{"compound": "gas-phase dissociative electron attachment e⁻ + ScH(NHMe)2 → Sc(NHMe)2 + H⁻", "method": "r2SCAN-D4//ωB97X-D3(BJ)", "remark": "not checked against measurements", "thermochemical threshold energy at 0 K [eV]": 2.41}